Simulation summary

Formula	Case	Functional	Remark	Ionization potential [eV]
ordered W₀.₅Mo₀.₅Se₂	free-standing 2D crystal	HSEsol	-	5.68
ZrTiSn₂S₈	free-standing 2D crystal, strained +3% along both in-plane axes	HSEsol	-	7.38
SnSc₂Te₄	free-standing 2D crystal	GGA-PBE	-	5.15
lead(II) oxide	free-standing 2D crystal, -3% in-plane uniaxial strain perpendicular to the shortest lattice vector	GGA-PBE	-	4.53
ordered WS₁.₅Se₀.₅	free-standing 2D crystal, +1.5% uniaxial strain along the shortest lattice vector	r²SCAN	doubtful	5.52
molybdenum disulfide	free-standing 2D crystal	HSE06@PBE	-	6.04
YTe₂I₂	free-standing 2D crystal	r²SCAN	-	5.81
germanium monosulfide	free-standing 2D crystal	GGA-PBE	-	4.61
gallium telluride	free-standing 2D crystal	PBE+D3(BJ)	-	5.32
HgSnCl₄	free-standing 2D crystal	r²SCAN	-	7.09
Al₂PBr	free-standing 2D crystal	rSCAN	-	5.03
Re₃Te₂Se₂Br	free-standing 2D crystal, strained +1.5% along both in-plane axes	HSE06@PBE	-	6.38
GST124	free-standing 2D crystal, strained +2% along both in-plane axes	WC	doubtful	4.79
InCr₂FeO₄I₄	free-standing 2D crystal	r²SCAN+rVV10	not the ground state	5.39
ordered W₀.₅Mo₀.₅S₂	free-standing 2D crystal	GGA-PBEsol	-	5.86
aluminum nitride	free-standing 2D crystal, strained +0.8% along both in-plane axes	GGA-PBE	-	5.32
Hf₃Se₅S	free-standing 2D crystal, strained +2.4% along both in-plane axes	GGA-PBE	-	5.88
HfSn₃S₈	free-standing 2D crystal, strained +2% along both in-plane axes	LDA	-	6.85
BiSbS3	sheet	HSE06@PBE	-	6.29
gallium selenide	free-standing 2D crystal	HSE06@PBE	-	6.24
W₂Mo₂S₅Se₃	free-standing 2D crystal, +3.6% in-plane uniaxial strain perpendicular to the shortest lattice vector	optB88-vdW	doubtful	5.30
ordered Ge₀.₅Sn₀.₅Se₂	free-standing 2D crystal, strained +1.6% along both in-plane axes	PBE0@PBE	-	6.83
ordered Ga₂Se₁.₅Te₁.₅	free-standing 2D crystal	revTPSS	doubtful	4.94
boron phosphide	free-standing 2D crystal	r²SCAN+D3(BJ)	-	5.25
ZrNCl	sheet, -2.4% biaxial strain in its plane	revPBE	-	6.24
MgPbO₂	free-standing 2D crystal, strained -1.5% along both in-plane axes	PBE+D3	doubtful	3.80
zinc oxide	free-standing 2D crystal	GGA-PBE	-	4.58
PbS	sheet	GGA-PBEsol	-	4.42
ordered In₀.₅Ga₀.₅Se	free-standing 2D crystal	GGA-PBE	doubtful	5.97
Hf2SnS6	sheet	rev-vdW-DF2	-	6.68
InGaS2	sheet, on the lattice of InGaSe2	r²SCAN+rVV10	doubtful	6.48
ordered As₂S₁.₅Se₁.₅	free-standing 2D crystal, strained -1% along both in-plane axes	PBE+D4	doubtful	5.16